Simulation summary

CaPtO3 [Cmcm]; r²SCAN; heat of formation -1.8 eV per atom
RhTaO₄ [I4₁md]; r²SCAN; heat of formation -2.2 eV per atom